Computed values

Formula; Space group; System; Functional; Remark; Magnetic moment [Bohr magnetons per atom]
Ag2FeVS4; Amm2, #38; at the lattice parameters of Ag2FeSnS4; TM; -; 0.1
Ag2CoSn; P63/mmc; -; GGA-PBEsol; doubtful; 0.1
NiPt3Co4; C222, #21; -; r2SCAN+rVV10; -; 1.2
CoNi3Pd2; P2/m; -; GGA-PBEsol; -; 0.7
Cs2MoF5; P4/mmm, #123; (001) plane strained biaxially by +1.5%; LDA; not the ground state; 0.4
nickel phosphorus triselenide (NiPSe3); C2/m, #12; (001) plane strained biaxially by +1.2%; rVV10; not the ground state; 0.3
Mn5Ru; Cmmm; -; vdW-DF; doubtful: the run may have ended in a false, metastable or unconverged electronic or spin state; 0.1
V2Mn3Al; Cmmm, #65; -; r2SCAN+rVV10; doubtful; 0.7
Fe2Co; I4/mmm; at 4 GPa; r2SCAN+rVV10; -; 2.5
TaIrRhNi; Pmmm, #47; at the lattice parameters of HfIrRhNi; HSEsol; -; 0.2
TaCoIrAl; Pmmm, #47; -; PBEsol+SOC; -; 0.1
Cd2MnS3; P63mc; on the lattice of Cd2ZnS3; r²SCAN; -; 0.8
MnIrCoGe; F-43m; at 12 GPa; v2-sregTM; -; 1.2
ZrTiCl5F; I4mm, #107; -; vdW-DF-C09; not the ground state; 0.2
BaFeSeO6; P312; -; r²SCAN; doubtful; 0.2
VAg; P4/nmm, #129; at the lattice parameters of TiAg; revTPSS; -; 0.5